Computed values

Within r²SCAN+rVV10, Cl4 Cs3 Tl1 [Im-3m, #229] is found to have a calculated energy band gap of 4.11 eV.
Within DFT (r2SCAN), ordered NpSb0.5As0.5 [R-3m, #166] is found to have a ρ of 9.55 g/cc, an E_hull (compound itself excluded from the hull) of -64 meV/atom, a cohesive energy per atom of 4.78 eV per atom and a Fermi-level density of states of 0.13 per eV per atom.